Computed values

Within one-shot HSE06 on r2SCAN+rVV10 orbitals and geometries, a vacuum-separated ZrO2 (110) slab containing 8 cation layers and constructed from the monoclinic structure (space group P21/c) (each face with 3 extra O in peroxide form per 39 Å² surface cell) (remark: not checked against measurements; the k-mesh can miss a band edge) is found to have an IP (average of both sides) of 7.76 eV, a χ (mean of both faces) of 3.10 eV and a calculated bandgap (counting any surface states) of 4.66 eV.
ZnO, layered hexagonal, buckling suppressed by constraint, Mg dopant on 16.7% of cation sites (in-plane lattice fixed to that of wurtzite (0001) at -3% biaxial strain, one Zn40Mg8O48 special quasirandom structure) was studied in GGA-PBEsol (remark: not checked against measurements), where its lattice parameter a equals 3.139 Å and its c equals 5.540 Å.
Within ωB97M-V/SMD//B3LYP-D4 with no outer waters, the aqueous conversion of [Zn(NH3)2(H2O)4]²⁺ (octahedral, singlet) to [Zn(NH3)2(H2O)3]²⁺ (trigonal bipyramidal, singlet) (H₂O(l) used to balance the equation) (remark: not checked against measurements) is found to have a standard ΔG at 25 °C of -6.8 kJ mol⁻¹.
Within r2SCAN on HSE06 geometries, Au substituting for Si (AuSi) in α-quartz silica (space group P3_221) (charge -2, spin 1/2, about C1 symmetry, nucleus: Si with 4 O at 1.56 to 1.65 Å, 3.35 Å from the atom with the most spin) is found to have a Voronoi atomic spin population ρ of 0.007 electrons.
CpH adsorbed on Ir(111), with a quarter layer of O in fcc hollows (2×2) (associative (non-dissociative) adsorption at 0.98 nm⁻²) was studied in rev-vdW-DF2 (remark: a bond of the surface opens), where its minimum C-Ir distance between adsorbate C and surface Ir equals 2.14 Å.
The etch step CH3F(g) → CH3 (on 1 N) + F (on 1 Ga) (CH3F breaking its C-F bond) on bare GaN(10-10) slab (0.99 nm² surface cell) was studied in r2SCAN+rVV10, where its highest occupied orbital energy of the initial slab on the absolute vacuum scale equals -5.88 eV, its lowest unoccupied level of the slab relative to the vacuum level before reaction equals -3.96 eV and its Δμ⊥ per cell (initial surface → TS, outward positive) equals 0.27 e Å.
Within r²SCAN, an O atom (bonded to 2 In and 2 Ga; 3.42 Å from the defect) at an O vacancy (charge +2; the missing O was bonded to 3 In and 1 Ga; nearest metals Ga at 2.1 Å, In at 2.5 Å, In at 2.5 Å, In at 2.6 Å and Zn at 2.8 Å) in amorphous In-Ga-Zn-O (In:Ga:Zn = 4:1:1) (remark: such values missed their lab check; a learned potential made the glass) is found to have a ¹⁷O NMR quadrupolar coupling parameter C_Q of 3.40 MHz and a ηQ of 0.31.
AlN in the NaCl (B1) structure containing 4.17% calcium and 4.17% hafnium on the metal sites (unstressed, disorder represented by a single Al44Ca2Hf2N48 quasirandom cell) was studied in HSE06 on r2SCAN+rVV10 geometries (remark: not checked against measurements), where its valence band offset relative to the wurtzite phase (anion-aligned) equals 0.55 eV and its ΔCBM vs. wurtzite, anion alignment equals -0.15 eV.